First-principles data

| compound | space group | case | functional | remark | result |
|---|---|---|---|---|---|
| La2PdGa10 | - | (101) film, about 13 Å thick (on the ordered crystal's own axes), with Al for the outermost Ga | HSE12s | - | calculated E_gap 0.0 eV |
| InGa3P2As2 | P-4m2 | Ge substituting for P, 1 in 8 | MS-PBEl | - | calculated largest gap near E_F 0.715 eV; calculated energy separation between the highest filled and lowest empty states 0.000 eV |
| ordered Zr0.4Ti0.6N (010) surface | Immm | 4.4 Å thick film | HISS | - | calculated E_gap 0.0 eV |
| Zr4SnS8 | R-3m | neutral S_i center, 26-atom supercell, elemental reference states | PET-OMat-S (machine-learned potential) | - | ΔE_f 0.9 eV |
| SrSnS2 (010) surface | P21/m | 10.4 Å thick film | DFT-r2SCAN | doubtful: it includes the strain energy of another functional's geometry | surface energy σ 0.6 J m⁻² |
| Fe5Al3 | Cmmm | - | DFT (LDA) | - | average volume per atom 11 A^3/atom |
| SmTl3 (111) surface | Pm-3m | 5.5 Å thick film | DFT-PBEsol | - | spin polarization around the Fermi energy 82.33 %; largest local spin magnetic moment μ_spin 5.801 μ_B |
| C49 titanium disilicide | Cmcm | Mo_Ti center, 25% Mo substitution | DFT-r2SCAN | - | density of states within about 0.4 eV of the Fermi energy 0.382 states/eV per atom |
| La2Zn2AsSbO2 | P4mm | - | DFT-PBEsol | - | VRH shear modulus G 33.60 GPa; E_Hill 87.04 GPa; elastic stiffness constant C11 156.8 GPa; elastic stiffness constant C12 40.95 GPa; elastic stiffness constant C13 44.63 GPa |
| Ni3GeSi2 (100) surface | P21/m | 11.4 Å thick film | rev-vdW-DF2 | - | calculated E_gap 0.0 eV |
| VIr4Ga3 | C2/m | - | DFT-PBEsol | doubtful: it relaxed to a cell whose proportions differ from the given one's by over 8% | density of states within about 0.4 eV of the Fermi energy 0.478 states/eV per atom; spin polarization around the Fermi energy 21.98 %; largest local spin magnetic moment μ_spin 0.297 μ_B |
| BeZnS2 | Pna21 | neutral Va_Zn center, 32-atom supercell, elemental reference states | r2SCAN+D3(BJ) | - | ΔE_f 4.8 eV |
| ordered MgSe0.5Te0.5 | P4/mmm | - | DFT-PBEsol | - | VRH shear modulus G 37.11 GPa; E_Hill 91.18 GPa; elastic stiffness constant C11 105.4 GPa; elastic stiffness constant C12 33.55 GPa; elastic stiffness constant C13 28.47 GPa |
| ditantalum silicide | I4/mcm | Ru_Ta center, 1 in every 16 substituted | N12 | doubtful: it includes the strain energy of another functional's geometry | substitution energy 0.4 eV |
| TiCr2 | Fd-3m | Sb substituting for Ti, 1 in 8 | DFT (LDA) | - | density of states within about 0.4 eV of the Fermi energy 0.707 states/eV per atom |
| CoAl6Si2 | P-62m | Ge_Si center, 16.7% Ge substitution | DFT-PBEsol | - | density of states within about 0.4 eV of the Fermi energy 0.262 states/eV per atom |
| magnesium telluride | R-3m | Bi_Te center, 1 in every 14 substituted | r2SCAN+D3(BJ) | - | net spin magnetisation per cell 1 μ_B; largest local spin magnetic moment μ_spin 0.304 μ_B |
| ordered Sn0.5Ge0.1Si0.4 | Cm | - | PBEsol+D3(BJ) | - | calculated largest gap near E_F 0.248 eV; calculated energy separation between the highest filled and lowest empty states 0.248 eV |
| iridium pernitride | P21/c | P_N center (site 1 of 2), 1 in every 32 substituted | r2SCAN+D3(BJ) | doubtful: the cell isn't fully relaxed | calculated largest gap near E_F 0.401 eV; calculated energy separation between the highest filled and lowest empty states 0.401 eV |
| Mg3CdHgSeTe4 | P1 | - | PET-OMat-S+D3(BJ) (machine-learned potential) | - | isotropic aggregate V_S 1.567 km s⁻¹; elastic-constant Debye temperature T_D 165.2 K |
| ScGa3Al3N7 | Cm | - | MACE-MPA-0 (machine-learned potential) | - | formation energy -1.0 eV per atom |
| InCdTiCl6 | P312 | - | DFT-r2SCAN | - | largest local spin magnetic moment μ_spin 0.880 μ_B |
| YCo3Cu2 | P6/mmm | neutral Va_Cu center, 36-atom supercell, elemental reference states | DFT-HSE06 | doubtful: it includes the strain energy of another functional's geometry | ΔE_f 0.8 eV |
| HfTa5W6 | C2/m | neutral Va_Ta center (site 2 of 3), 24-atom supercell, elemental reference states | MACE-MPA-0 (machine-learned potential) | - | ΔE_f 4.9 eV |